| formula | symmetry | case | theory | result |
|---|---|---|---|---|
| YAgPb₂S₄ (yttrium silver lead sulfide) | P2/m | same cell size and shape as YAgSn₂S₄ | r2SCAN | lowest Γ-point phonon frequency excluding acoustic modes (imaginary reported as negative) 23.19 1/cm; average high-frequency dielectric constant 9.579; long-wavelength index of refraction (isotropic average) 3.095 |
| ordered In₀.₂Al₀.₈Sb₀.₆As₀.₄ | R3m | - | PBEsol | lowest Γ-point phonon frequency excluding acoustic modes (imaginary reported as negative) 34.56 1/cm |